First-principles data

We ran r2SCAN+rVV10 on Li2Fe5S8 (P-4) and found that its volume is 19.7 Å³/atom.
When the zirconium tin sulfide ZrSnS₄ (#164) is calculated with r2SCAN+rVV10, the volume is 22.9 Å³/atom.